First-principles data

Crystal & Symmetry & System & Method & Remark & Result \\
\hline
cubic cobalt silicide (CoSi$_2$) & #225 & randomly distributed substitutional Zn on Co sites, 2.9 per 100 lattice sites, or 9% of the Co sites & r2SCAN on PBEsol geometries & - & rough share of the projected density of states at the Fermi level (on Co) 74 %; rough share of the projected density of states at the Fermi level (on Si) 24 %; rough share of the projected density of states at the Fermi level (on Zn) 2 % \\
cubic Al & #225 & randomly distributed substitutional Ga on Al sites, 5.8 per 100 lattice sites & r2SCAN on PBEsol geometries & - & rough share of the projected density of states at the Fermi level (on Al) 85 %; rough share of the projected density of states at the Fermi level (on Ga) 15 % \\
Ru & P63/mmc & randomly placed Ni atoms on Ru sites, 12.0 per 100 lattice sites & r2SCAN on PBEsol geometries & - & rough share of the projected density of states at the Fermi level (on Ru) 85 %; rough share of the projected density of states at the Fermi level (on Ni) 15 % \\
CuAl2 & I4/mcm & randomly placed Cl atoms on Al sites, 6.2 per 100 lattice sites, or 9% of the Al sites & r2SCAN on PBEsol geometries & the lattice partly rebuilt itself on relaxing & rough share of the projected density of states at the Fermi level (on Cu) 55 %; rough share of the projected density of states at the Fermi level (on Al) 41 %; rough share of the projected density of states at the Fermi level (on Cl) 5 % \\